Task: estimate the PBEsol result for the band of the twist of NH2 bonded to two Si (mixed with the Mo-N stretch of N bonded to Mo and Si; one mode per cell) at the reacting site after the step N-H* + MoF6 → N-MoF5* + HF on (0001) face of beta-Si3N4 carrying 6.0 NH2 sites and 6.0 NH sites per nm² (1.5 nm² cell) (remark: such values missed their lab check in r2SCAN+rVV10; other bonds also changed, which the equation doesn't show; the product may have lower forms).
Answer: harmonic wavenumber 1132 cm-1

Task: estimate the PBEsol result for the band of the bend of OH bonded to Si (mixed with the Si-O stretch of OH bonded to Si; motion of the slab's own bonds; the lower in wavenumber of 2 such; one mode per cell) at the reacting site after the step O-H* + Hf(MeCp)2Me(OMe) → O-Hf(MeCp)Me(OMe)* + MeCpH on OH-terminated α-cristobalite SiO2(101) with 4.9 single Si-OH groups per nm² (1.6 nm² cell) (remark: such values missed their lab check in r2SCAN+rVV10; the product may have lower forms).
Answer: harmonic wavenumber 962 cm-1

Q: What does PBEsol at r2SCAN's lattice give for fluorine in an interstitial position neighboring tin on the germanium site in zinc-blende Si0.5Ge0.5 (an ordered alloy, charge +1, C1 but nearly Cs symmetry, local vibrational mode: the highest of 5 found about its light atoms, mainly a stretch of Si-F) (remark: the defect has a further local mode, which wasn't calculated)?
A: The harmonic wavenumber (64-site cell, one k-point) is 648 cm-1.

Q: What does PBEsol give for the band of the Si-H stretch of SiH bonded to three Si (one mode per cell) at the reacting site before the step Si-H* + SiPh(OMe)3 → Si-SiPh(OMe)2* + MeOH on Si(100)-(2×1):H with one H bonded to each Si of every dimer (1.2 nm² cell)?
A: The harmonic wavenumber is 2095 cm-1.